{"compound": "amorphous SiO₂ slab bearing 4.1 OH per square nanometer of surface", "system": "band of the bend of OH bonded to Si (the highest in wavenumber of 3 such; one mode per cell) at the reacting site after the step O-H* + SiMe3Cl → O-SiMe3* + HCl, 1.5 nm² cell", "method": "r²SCAN+rVV10", "remark": "not checked against measurements; one small patch, and a learned potential made the glass; the product may have lower forms", "I_IR per cell (E ⊥ surface) [km/mol]": 48}